Simulation summary

We ran binary-encounter-Bethe (BEB) theory on Hartree-Fock orbitals with an ωB97M-V threshold on gaseous TaCl3Br (name: bromotrichlorotantalum) (remark: not checked against measurements; Hartree-Fock's electronic state may differ from DFT's) and found that its total ionization cross section at an incident electron energy of 8 eV is 0.0367 Å², its total ionization cross section at an incident electron energy of 10 eV is 0.259 Å², its total ionization cross section at an incident electron energy of 12 eV is 0.460 Å², its total ionization cross section at an incident electron energy of 15 eV is 1.94 Å², its total ionization cross section at an incident electron energy of 20 eV is 6.25 Å² and its total ionization cross section at an incident electron energy of 30 eV is 11.6 Å².
When gaseous RhCp(thf) (name: (cyclopentadienyl)(tetrahydrofuran)rhodium) is calculated with binary-encounter-Bethe (BEB) theory on Hartree-Fock orbitals with an ωB97M-V threshold (remark: not checked against measurements; Hartree-Fock's electronic state may differ from DFT's), the total ionization cross section at an incident electron energy of 8 eV is 0.596 Å², the total ionization cross section at an incident electron energy of 10 eV is 1.69 Å², the total ionization cross section at an incident electron energy of 12 eV is 3.07 Å², the total ionization cross section at an incident electron energy of 15 eV is 5.72 Å², the total ionization cross section at an incident electron energy of 20 eV is 11.3 Å² and the total ionization cross section at an incident electron energy of 30 eV is 19.8 Å².
We ran binary-encounter-Bethe (BEB) theory on Hartree-Fock orbitals with an ωB97M-V threshold on gaseous HfCl2(NH3) (name: amminedichlorohafnium) (remark: not checked against measurements; Hartree-Fock's electronic state may differ from DFT's; spin-contaminated) and found that its total ionization cross section at an incident electron energy of 8 eV is 0.740 Å², its total ionization cross section at an incident electron energy of 10 eV is 1.60 Å², its total ionization cross section at an incident electron energy of 12 eV is 2.28 Å², its total ionization cross section at an incident electron energy of 15 eV is 4.35 Å², its total ionization cross section at an incident electron energy of 20 eV is 7.68 Å² and its total ionization cross section at an incident electron energy of 30 eV is 11.8 Å².
When gaseous CoH(chd) (name: (1,3-cyclohexadiene)hydridocobalt) is calculated with binary-encounter-Bethe (BEB) theory on Hartree-Fock orbitals with an ωB97M-V threshold (remark: not checked against measurements; Hartree-Fock's electronic state may differ from DFT's), the total ionization cross section at an incident electron energy of 8 eV is 0.0465 Å², the total ionization cross section at an incident electron energy of 10 eV is 0.428 Å², the total ionization cross section at an incident electron energy of 12 eV is 1.17 Å², the total ionization cross section at an incident electron energy of 15 eV is 2.66 Å², the total ionization cross section at an incident electron energy of 20 eV is 5.84 Å² and the total ionization cross section at an incident electron energy of 30 eV is 10.8 Å².